First-principles data

## PbZn2Te3 (Imm2)
PBEsol results
direction-averaged hole mass m<sub>h</sub> (harmonic mean): 0.349 m₀

## MgHgZn<sub>2</sub>Se<sub>4</sub> (R3m, No. 160)
LDA results
remark: doubtful: the gap is so narrow that the bands may be inverted
direction-averaged hole mass m<sub>h</sub> (harmonic mean): 0.136 m₀

## RbMgAs (P4/nmm, No. 129)
PBEsol+D3 results
direction-averaged hole mass m<sub>h</sub> (harmonic mean): 0.590 m₀

## LiNbRhGa (F-43m)
mBJ results
direction-averaged hole mass m<sub>h</sub> (harmonic mean): 0.257 m₀

## CsNaCdTe<sub>2</sub> (I-4m2, No. 119)
r2SCAN results
direction-averaged hole mass m<sub>h</sub> (harmonic mean): 0.539 m₀

## Mg<sub>2</sub>Zn<sub>2</sub>STe<sub>3</sub> (Pm, No. 6)
PBEsol results
direction-averaged hole mass m<sub>h</sub> (harmonic mean): 0.301 m₀
Voigt–Reuss–Hill shear modulus: 17.10 GPa
Young's modulus E in the Hill approximation: 45.47 GPa
VRH Poisson's ratio: 0.330
v<sub>L</sub> (polycrystal): 3.903 km s⁻¹

## TlTeS (P1, No. 1)
MS1 results
direction-averaged hole mass m<sub>h</sub> (harmonic mean): 0.365 m₀

## Zn<sub>4</sub>S<sub>2</sub>SeTe (Pm, No. 6)
LDA results
direction-averaged hole mass m<sub>h</sub> (harmonic mean): 0.294 m₀

## IrTeBr (P3m1, No. 156)
r²SCAN+D3(BJ) results
direction-averaged hole mass m<sub>h</sub> (harmonic mean): 0.912 m₀

## InB<sub>3</sub>N<sub>4</sub> (P-43m, No. 215)
LDA results
direction-averaged hole mass m<sub>h</sub> (harmonic mean): 0.982 m₀

## TlHgInCl<sub>6</sub> (P312, No. 149)
TASK results
direction-averaged hole mass m<sub>h</sub> (harmonic mean): 1.205 m₀

## BaSrCdAs2 (Cmc21)
PBEsol results
direction-averaged hole mass m<sub>h</sub> (harmonic mean): 0.233 m₀
Voigt–Reuss–Hill shear modulus: 25.35 GPa
Young's modulus E in the Hill approximation: 63.22 GPa
VRH Poisson's ratio: 0.247
v<sub>L</sub> (polycrystal): 3.703 km s⁻¹

## Hf<sub>3</sub>Si<sub>4</sub>C<sub>7</sub> (R3m, No. 160)
PBEsol results
remark: doubtful
direction-averaged hole mass m<sub>h</sub> (harmonic mean): 2.203 m₀

## NaLiHgSiSe<sub>4</sub> (I-4, No. 82)
r²SCAN+D3(BJ)-ATM results
direction-averaged hole mass m<sub>h</sub> (harmonic mean): 1.212 m₀
highest Γ-point phonon frequency of the simulation cell: 435.3 cm^-1
E<sub>mix</sub> (ref. Li<sub>2</sub>HgSiSe<sub>4</sub> and Na<sub>2</sub>HgSiSe<sub>4</sub>, both I-42m): 11.34 meV per atom

## KCaAs (P4/nmm, No. 129)
PBEsol results
remark: doubtful
direction-averaged hole mass m<sub>h</sub> (harmonic mean): 1.585 m₀

## HfGe2SiO8 (I-4m2)
PBEsol results
direction-averaged hole mass m<sub>h</sub> (harmonic mean): 2.361 m₀
Voigt–Reuss–Hill shear modulus: 73.56 GPa
Young's modulus E in the Hill approximation: 196.0 GPa
c<sub>11</sub>: 327.5 GPa
c<sub>12</sub>: 63.99 GPa

## BeCdZn2Se4 (R3m)
PBEsol+U results
direction-averaged hole mass m<sub>h</sub> (harmonic mean): 0.371 m₀

## AcScWO<sub>6</sub> (P312, No. 149)
r2SCAN results
direction-averaged hole mass m<sub>h</sub> (harmonic mean): 0.981 m₀

## SrGaBS<sub>4</sub> (P4/nbm, No. 125)
HSE06 results
remark: doubtful
direction-averaged hole mass m<sub>h</sub> (harmonic mean): 0.702 m₀

## K<sub>5</sub>H<sub>4</sub>Cl (Immm, No. 71)
PBEsol results
remark: doubtful
direction-averaged hole mass m<sub>h</sub> (harmonic mean): 2.150 m₀

## MgCdZn2O4 (Pmm2)
LDA results
remark: doubtful
direction-averaged hole mass m<sub>h</sub> (harmonic mean): 0.606 m₀

## Mg<sub>2</sub>CdTe<sub>2</sub>Se (Cmc2<sub>1</sub>, No. 36)
r2SCAN results
direction-averaged hole mass m<sub>h</sub> (harmonic mean): 0.456 m₀
highest Γ-point phonon frequency of the simulation cell: 273.5 cm^-1
E<sub>mix</sub> (ref. Mg<sub>2</sub>CdTe<sub>3</sub> and Mg<sub>2</sub>CdSe<sub>3</sub>, both Cmc21): 17.75 meV per atom

## CaCdAg<sub>4</sub>S<sub>4</sub> (C2/m, No. 12)
SCAN results
remark: doubtful
direction-averaged hole mass m<sub>h</sub> (harmonic mean): 0.803 m₀

## Pd2SiGeS8 (P-1)
rVV10 results
direction-averaged hole mass m<sub>h</sub> (harmonic mean): 0.783 m₀
Voigt–Reuss–Hill shear modulus: 26.74 GPa
Young's modulus E in the Hill approximation: 67.54 GPa
highest Γ-point phonon frequency of the simulation cell: 389.8 cm^-1
E<sub>mix</sub> (ref. PdSiS<sub>4</sub> and PdGeS<sub>4</sub>, both C2/m): 2.067 meV per atom
VRH Poisson's ratio: 0.263

## ordered SnSe<sub>1.25</sub>S<sub>0.75</sub> (Cm, No. 8)
mBEEF results
remark: doubtful
direction-averaged hole mass m<sub>h</sub> (harmonic mean): 0.835 m₀

## CdZnAl<sub>3</sub>InO<sub>8</sub> (Cm, No. 8)
optPBE-vdW results
remark: doubtful
direction-averaged hole mass m<sub>h</sub> (harmonic mean): 1.569 m₀

## PNO2Br6 (C2/m)
rVV10 results
remark: doubtful
direction-averaged hole mass m<sub>h</sub> (harmonic mean): 1.813 m₀

## MgPbSe<sub>2</sub> (P-3m1, No. 164)
SCAN results
direction-averaged hole mass m<sub>h</sub> (harmonic mean): 0.278 m₀

## Rb2HfCl2Br4 (C2/m)
LDA results
remark: doubtful
direction-averaged hole mass m<sub>h</sub> (harmonic mean): 1.250 m₀

## Ca3In2O6 (I4/mmm)
LDA results
direction-averaged hole mass m<sub>h</sub> (harmonic mean): 0.907 m₀

## RbAgCaH<sub>4</sub> (I4mm, No. 107)
rev-vdW-DF2 results
direction-averaged hole mass m<sub>h</sub> (harmonic mean): 1.089 m₀

## SrMg<sub>2</sub>As<sub>2</sub>O<sub>8</sub> (R-3, No. 148)
PBEsol+D3(BJ) results
direction-averaged hole mass m<sub>h</sub> (harmonic mean): 2.671 m₀